At the r2SCAN level, Ba₂NiAlN₃ (P2₁/c) shows a mean atomic volume of 18.4 Å³ per atom.
At the r2SCAN level, (NO₂)Zr₂(PO₄)F₆ (I4₁md) shows a shear modulus G of 11 GPa and an E of 30 GPa.
At the HSE06 level, Li2CoP4O12 (Pnma) (remark: the magnetic order is undecided) shows a max. atomic moment of 2.64 Bohr magnetons, a saturation magnetization of 0.00 T and a ferromagnetic stabilization energy relative to the lowest competing magnetic order of -1 meV per magnetic atom.
At the r2SCAN level, TiVZn4 (F-43m) shows a max. atomic moment of 2.49 Bohr magnetons, a saturation magnetization of 0.37 T, a magnitude of the spin polarisation P at the Fermi energy of 36 % and a ferromagnetic stabilization energy relative to the lowest competing magnetic order of 7 meV per magnetic atom.